Simulation summary

Sc2NbB6 in P6/mmm by DFT-r2SCAN -> density of electronic states g(E) within roughly 0.2 eV on either side of the Fermi level 0.175 states/eV per atom